{"compound": "gas-phase WH3F3 + SiH4 ligand-exchange product complex before dissociation into WH4F2 and SiH3F", "system": "spin-zero state", "method": "ωB97X-D3(BJ)", "interatomic distance R(W-F) for the bond cleaved during the reaction [angstrom]": 2.34, "Mayer bond order of the reaction's scissile W–F bond": 0.15, "interatomic distance R(Si-H) for the bond cleaved during the reaction [angstrom]": 2.69, "Mayer bond order of the reaction's scissile Si–H bond": 0.05, "distance between the W and H atoms that become bonded in the reaction [angstrom]": 1.79, "W–H Mayer BO (bond made in the reaction)": 0.80}
{"compound": "gas-phase conversion of WO(CH3O)F3 to WO(CH3O)2F2 via protonolysis by CH3OH with release of HF", "method": "ωB97X-D3(BJ)", "length of the first reactant's tungsten–fluorine bond undergoing reaction [angstrom]": 1.86, "first-reactant Mayer bond order for the W–F bond that undergoes reaction": 0.98, "q_Hirshfeld(W) in the first reactant [e]": 0.95, "separation between the H and O atoms of the second reactant's reacting bond [angstrom]": 0.96, "Mayer bond order of the reacting H-O bond in the second reactant": 0.98}